DFT results

| formula | symmetry | system | method | remark | result |
|---|---|---|---|---|---|
| amorphous indium-gallium oxide (1:2 In:Ga) | - | In atom (neighbours O at 2.11, 2.14 and 2.37 Å; nearest metal In at 3.15 Å; 2.69 Å from the defect) with the most spin in its sphere at an O vacancy holding one H (charge 0; as H on metal; the missing O was bonded to 2 In and 1 Ga; nearest metals Ga at 1.6 Å, In at 2.2 Å, In at 2.7 Å, Ga at 3.1 Å and Ga at 3.4 Å) | HSE06 on r2SCAN geometries | not checked against measurements; a learned potential made the glass; this method's Ga and In couplings were 30 to 70% too small in two measured radicals; the isotropic part lacks core polarization; this form is never the stable one in HSE06 | Fermi contact term for ¹¹⁵In 9128 MHz; ¹¹⁵In A-tensor principal value (smallest by absolute value) 9079 MHz; second-strongest principal hyperfine coupling to the indium-115 nucleus 9080 MHz; ¹¹⁵In HFCC (largest-magnitude principal component) 9226 MHz |
| amorphous phase of In-Ga-Zn-O with 4:2:3 cation stoichiometry | - | Ga atom (with a share of the trapped electrons; neighbours O at 1.91, 1.95, 1.95 and 2.03 Å; nearest metal Ga at 2.77 Å; 1.9 Å from the defect) at an O vacancy (charge 0; the missing O was bonded to 2 In and 2 Ga; nearest metals Ga at 1.5 Å, Ga at 1.9 Å, In at 2.4 Å, In at 2.5 Å and Zn at 3.5 Å) | HSE06 on r2SCAN geometries | such values missed their lab check; a learned potential made the glass; it may ionize in a larger cell | ⁷¹Ga NMR quadrupolar coupling parameter C_Q -10.3 MHz; η (EFG) 0.26 |
| amorphous MoO<sub>3</sub> with an OH density of 4.1 nm⁻², as a model of native Mo oxide | - | reaction [C4H9O3P]H* + MoO2Cl2 → [C4H9O3P]MoO2Cl* + HCl at a full inhibitor layer of butylphosphonic acid (bound by BuPO3H2 + OH* → PC4H10O3* + H2O; 3.4 per nm²), 1.46 nm² supercell, gas pressure 10 Pa | transition-state theory on optB88-vdW//r2SCAN+rVV10 | not checked against measurements; a chelated product may be lower; from a constrained structure, not a true saddle; one patch of a glass that a learned potential made; with estimated vibrations | base-10 logarithm of the per-site net rate in s⁻¹ at 250 °C, assuming no competing reactions 1.2; base-10 logarithm of the per-site net rate in s⁻¹ at 400 °C, assuming no competing reactions 0.7; base-10 logarithm of the per-site net rate in s⁻¹ at 550 °C, assuming no competing reactions 0.4 |
| Tc + Tl system (two neutral atoms in free space) | - | putative electronic ground state | scalar-relativistic r2SCAN | - | energy difference ΔE between the second-lowest and lowest electronic configurations found at a separation of 0.4 Å 0.99 eV; energy difference ΔE between the second-lowest and lowest electronic configurations found at a separation of 0.45 Å 0.19 eV; energy difference ΔE between the second-lowest and lowest electronic configurations found at a separation of 0.5 Å 0.08 eV; energy difference ΔE between the second-lowest and lowest electronic configurations found at a separation of 0.7 Å 0.89 eV; energy difference ΔE between the second-lowest and lowest electronic configurations found at a separation of 0.8 Å 0.60 eV; energy difference ΔE between the second-lowest and lowest electronic configurations found at a separation of 0.9 Å 0.38 eV |
| 2H-MoSe2 | P63/mmc | Cl on Se's site, with the pure elements as reservoirs | DFT-HSE06 | not checked against measurements | formation energy (E<sub>F</sub> = E<sub>g</sub>/2) 0.78 eV; favored charge state for the Fermi level at the gap center 1 e; E<sub>form</sub> at the VBM (q = +1) 0.07 eV; E<sub>form</sub> at the VBM (q = -1) 2.37 eV |
| reactant complex of the gas-phase abstraction Rh(Me-amd)(CO)2 + OH → Rh(CH3NC(CH3)NCH2)(CO)2 + H2O | - | doublet; Me-amd: N,N'-dimethylacetamidinate | ωB97X-D3(BJ) | - | C–H separation for the bond that undergoes scission in the reaction 1.10 Å; Mayer bond order for the carbon–hydrogen bond that undergoes cleavage in the reaction 0.95; r(O–H) for the bond made in the reaction 2.83 Å; MBO of the O–H bond that forms in the reaction 0.00 |
| In-deficient site (V_In) with added H close to the a-Al<sub>2</sub>O<sub>3</sub>/a-In<sub>3</sub>GaZn<sub>2</sub>O<sub>8</sub> interface | - | 2.3 Å into the a-In<sub>3</sub>GaZn<sub>2</sub>O<sub>8</sub> from interface 1 | DFT-HSE06 | one site in one model; the defect moves or rebonds away from this site; the passivant doesn't stay bonded at the defect; not checked against measurements | binding energy of H relative to a free H atom (positive if bound), charge state +1 before and after binding 4.72 eV; energy released on binding a free H atom, with the Fermi level at mid-gap of amorphous In<sub>3</sub>GaZn<sub>2</sub>O<sub>8</sub> 4.72 eV |
| Cl on N's site in a stack of orthorhombic Hf0.5Zr0.5O2 between TiN(111) electrodes with 5.6 more O per nm² | - | 0.9 Å inside the electrode from interface 1, at a site bonded to 6 Ti, 6.3×10¹³ per cm² | DFT-r2SCAN | one site in one model | shortest interatomic distance from the Cl atom to a bonded neighbor, Ti 2.33 Å; Bader charge of the Cl atom -0.91 e |
| gaseous SiH2(tBu) | - | name: (tert-butyl)dihydridosilicon | CCSD(T)//ωB97X-D3(BJ) | not checked against measurements | vertical ionisation energy (VIE) 7.89 eV; adiabatic ionization potential 6.90 eV; vertical electron affinity 0.78 eV; negative-ion vertical detachment energy 1.83 eV |
| gaseous Si(CF3)⁺ | - | singlet, rearranged, cation of: (trifluoromethyl)silicon | ωB97X-D3(BJ) | - | zero-point energy 0.340 eV; highest harmonic frequency ω<sub>max</sub> 1435 cm^-1 |
| hydroxylated monoclinic ZrO2(-111), with 4.5 bridging OH per nm², carrying the product of O-H* + Ru(EtCp)2 → O-Ru(EtCp)* + EtCpH | - | reaction Ru(EtCp)* + H2 → RuH(EtCp)* + H* (with that H on an atom that held the fragment), 1.33 nm² supercell, gas pressure 10 Pa | transition-state theory on ωB97M-V//r2SCAN+rVV10 | not checked against measurements; the precursor's own reaction is doubtful; the product can fall back, so it assumes a further step that takes 1 s | base-10 logarithm of the per-site net rate in s⁻¹ at 150 °C, assuming no competing reactions -12.5; base-10 logarithm of the per-site net rate in s⁻¹ at 250 °C, assuming no competing reactions -12.1; base-10 logarithm of the per-site net rate in s⁻¹ at 350 °C, assuming no competing reactions -11.8; base-10 logarithm of the per-site net rate in s⁻¹ at 450 °C, assuming no competing reactions -11.7 |
| one Sb atom filling a monovacancy 3.6 Å beneath the Cu(100) surface | - | - | BEEF-vdW on rescaled rev-vdW-DF2 geometries | the same calculation in rev-vdW-DF2 missed its lab check on pure metals | substitution energy E<sub>sub</sub> with SbH<sub>3</sub> gas minus 3/2 H<sub>2</sub> as the Sb reservoir and solid Cu as the Cu reservoir -0.84 eV; segregation energy relative to the equivalent site 5.4 Å below the surface (negative if this site is favored) 0.02 eV |
| F atom loss from gas-phase CFI⁻ to give CI⁻ | - | - | ωB97M-V//ωB97X-D3(BJ) | not checked against measurements | dissociation energy D_0 4.86 eV |
| amorphous In-Ga-Zn oxide (In:Ga:Zn = 3:1:1) | - | Ga atom (bonded to 4 O; 2.57 Å from the defect) at interstitial H (charge +1; as a hydroxyl; nearest metals In at 2.5 Å, Ga at 2.6 Å, In at 2.7 Å, In at 2.7 Å and In at 2.8 Å) | HSE06 on r2SCAN geometries | such values missed their lab check; a learned potential made the glass | ⁷¹Ga NMR quadrupolar coupling parameter C_Q -12.7 MHz |
| tetragonal (P42/nmc) Hf0.5Zr0.5O2 with Al on 6.25% of the cation sites, Ce on 3.12% of the cation sites and compensating vacancies on 1.56% of the O sites | - | stress-free, one quasi-random Zr15Hf14Al2CeO63 cell | r2SCAN+rVV10 | the tetragonal cell is distorted, and is tetragonal only on average | effective CN of Al 4.0; average bond length of Al 1.795 Å; effective CN of Hf 6.5; average bond length of Hf 2.127 Å; effective CN of Zr 6.5; average bond length of Zr 2.142 Å |
| gaseous AsCl2(OEt)⁺ | - | doublet, cation of: dichloro(ethoxy)arsine | ωB97X-D3(BJ) | the ion is at best metastable | shortest central atom–ligand distance d(As–Cl) 2.074 Å; center-to-ligand d<sub>max</sub>(As–Cl) 2.092 Å; As–O distance 1.701 Å; ∠Cl–As–Cl 110 deg; minimum Cl-As-O angle 104 deg; largest chlorine–arsenic–oxygen bond angle 110 deg |
| amorphous InGaZnO4 with 6.9 OH per nm² | - | reaction aniline → NHPh* + H* (by N-H scission), 1.16 nm² cell | r2SCAN+rVV10 | this method missed its lab check on barriers; one patch of a glass that a learned potential made; the slab has a lower form | E<sub>a</sub> from the adsorbed state 0.56 eV; E<sub>TS</sub> − E(separated reactants) -0.72 eV |
| Al1 N1 | - | H in an interstitial position (H<sub>i</sub>), charge 0, spin 1/2, about C3v symmetry, nucleus: N with 4 Al at 1.88 to 1.90 Å, 2.33 Å from the atom with the most spin, mean of 3 alike | DFT-HSE06 | this charge is never the stable one | ¹⁴N isotropic hyperfine coupling constant 7.99 MHz; ¹⁴N dipolar HFCC A<sub>dip</sub> (A∥ = A<sub>iso</sub> + 2A_dip) 2.96 MHz; C<sub>Q</sub>(¹⁴N) -0.03 MHz; local spin population from Voronoi analysis 0.052 electrons; N<sub>s</sub>↑ − N<sub>s</sub>↓ in the atom's PAW sphere 0.003 electrons; p-projected spin magnetization within the atom's PAW sphere 0.036 electrons |
| amorphous In-Ga-Zn oxide (In:Ga:Zn = 2:1:3) | - | Zn atom (bonded to 4 O; 3.29 Å from the defect) at interstitial H (charge -1; as H on metal; nearest metals In at 1.8 Å, In at 2.5 Å, In at 2.9 Å, In at 3.2 Å and Zn at 3.3 Å) | DFT-r2SCAN | such values missed their lab check; a learned potential made the glass; usually not the lowest form at this charge | ⁶⁷Zn quadrupolar coupling constant C_Q -8.9 MHz; η (EFG) 0.56 |
| an adlayer of CH3 on Ru/Si-terminated CsCl-type RuSi(110) | - | 0.97 nm² cell | optB88-vdW//rev-vdW-DF2 | not checked against measurements; the surface itself rearranges; a forced packing, past saturation | average adsorption energy per adsorbate at a coverage of 11.3 nm⁻² (negative if bound) -1.37 eV; average adsorption energy per adsorbate at a coverage of 12.3 nm⁻² (negative if bound) -1.20 eV |
| amorphous gallium-zinc oxide (5:1 Ga:Zn) | - | O atom (neighbours Ga at 1.82 Å (which has 3 O), Ga at 1.91 Å (5 O), Zn at 1.97 Å (5 O); 2.67 Å from the defect) at an O vacancy holding one H (charge 0; as H on metal; the missing O was bonded to 2 Ga and 1 Zn; nearest metals Ga at 1.7 Å, Ga at 1.8 Å, Zn at 2.4 Å, Ga at 2.9 Å and Ga at 3.1 Å) | HSE06 on r2SCAN geometries | not checked against measurements; a learned potential made the glass; this form is never the stable one in HSE06 | ¹⁷O a<sub>iso</sub> -25.9 MHz; smallest-magnitude ¹⁷O A-tensor principal component -13.4 MHz; oxygen-17 principal hyperfine parameter A of intermediate magnitude -14.2 MHz; ¹⁷O hyperfine principal value (largest in magnitude) -50.0 MHz |
| gas-phase reaction BH2(SMe) → BH + MeSH | - | - | ωB97M-V//PBE0-D3(BJ) | not checked against measurements; the saddle lies below the separated products; the program warned about an electronic state | ΔH‡ (298 K), one step 414.3 kJ mol⁻¹; activation Gibbs energy ΔG‡ at 298 K and 1 bar for a single step 413 kJ mol⁻¹; activation Gibbs energy ΔG‡ at 500 K and 1 bar for a single step 411 kJ mol⁻¹; activation Gibbs energy ΔG‡ at 700 K and 1 bar for a single step 410 kJ mol⁻¹ |
| the aqueous equilibrium [In(H2O)6]³⁺ + SO4²⁻ ⇌ [In(SO4)(H2O)5]⁺ + H2O | - | ligand, in any protonation state: sulfate | r2SCAN-D4/SMD//B3LYP-D4 with 12 explicit outer waters | the same calculation in ωB97M-V/SMD missed its lab check; the method's mean absolute error on like measurements is 1.9 log units | log₁₀ K<sub>bind</sub> (25 °C) 7.6 |
| the gas-phase dissociation Ta(OEt)5⁻ → Ta(OEt)4 + OEt⁻ | - | - | ωB97M-V//ωB97X-D3(BJ) | not checked against measurements; the ion is at best metastable | dissociation energy D_0 2.82 eV |
| CH3C(O)CHCHCHCH adsorbed on Ru(0001) | - | - | rev-vdW-DF2 | this method missed its lab check | formation energy relative to CH<sub>4</sub>(g), H<sub>2</sub>O(g) and H<sub>2</sub>(g) 4.26 eV |
| gaseous TaCl3I⁻ | - | triplet, anion of: trichloroiodotantalum | r2SCAN-D4//ωB97X-D3(BJ) | the singlet is spin-contaminated, so the true gap is probably about twice this | singlet–triplet splitting ΔE<sub>ST</sub> (singlet minus triplet, no ZPE) 0.31 eV |
| amorphous phase of In-Ga-Zn-O with 4:1:1 cation stoichiometry | - | O atom (bonded to 2 In and 1 Ga; to 3 In and 1 Ga without the defect; 3.87 Å from the defect) at interstitial H (charge -1; as a hydroxyl; nearest metals In at 2.4 Å, Zn at 2.6 Å, In at 2.8 Å, In at 2.8 Å and In at 3.1 Å) | HSE06 on r2SCAN geometries | such values missed their lab check; a learned potential made the glass; metals trap two of the electrons, and in HSE06 such forms are almost never as stable as charge +1; includes a lasting rearrangement of the glass | ¹⁷O C_Q 5.43 MHz |
| CHF<sub>3</sub>/h-BN (freestanding monolayer) | - | adsorbed as the whole molecule, 0.74 per square nanometre | HSE06-D3//r2SCAN+rVV10 | not checked against measurements | adsorption energy, defined as E(adsorbate/surface) − E(surface) − E(free adsorbate) -0.16 eV |
| clean (001)-oriented C54 TiSi<sub>2</sub> surface | - | surface Si atom (bonded to 4 Ti and 3 Si, and to Ge of the adsorbate; 0.1 Å below the adsorbate-free surface's top heavy atom; one of 2 alike) beside intact adsorbed GeH4, adsorbate coverage of 0.64 per nm² | r2SCAN on r2SCAN+rVV10 geometries | the thin slab distorts; the surface is metastable, as it has a lower form; partly dissociated, with a bond stretched by over 18%; at best metastable, as a reacted form is lower | ground-state partial charge on Si from Bader analysis -0.53 e; atoms-in-molecules (AIM) charge on Si with the core vacancy present and its charge counted -1.09 e |
| an extra N atom in amorphous W2N | - | in one cell, at the highest saddle of the easiest endless path, with nearby atoms W 1.96, W 2.00, W 2.25, W 2.30, W 2.33 Å away, without zero-point energy | RPBE on rescaled r2SCAN geometries | not checked against measurements; exchange with the host's own atoms wasn't searched, and may be easier; for H in metallic glasses such barriers are mostly above the measured ones; a learned potential made the glass | E<sub>a</sub>,perm (per atom, vs. N<sub>2</sub> gas) 0.77 eV; activation energy for diffusion 1.70 eV |
| aqueous [ZnF(OH)(H2O)3] | - | trigonal bipyramidal, singlet | ωB97M-V/SMD//B3LYP-D4 with no outer waters | - | Wiberg index W_Zn–F 0.17; Zn–OH Wiberg bond index 0.24; Zn–O<sub>w</sub> Wiberg bond index (min) 0.08; maximum zinc–water bond order (Wiberg) 0.10 |
| wurtzite Al<sub>0.75</sub>Sc<sub>0.25</sub>N with substitutional Hf (2.08% of cations) and substitutional C (2.08% of anions) | - | unstressed, disorder represented by a single Al<sub>35</sub>Sc<sub>12</sub>HfCN<sub>47</sub> quasirandom cell | DFT (LDA) | - | κ<sub>⊥</sub> (static, perpendicular to c, fixed strain) 9.55; static dielectric constant along c at fixed strain 13.53 |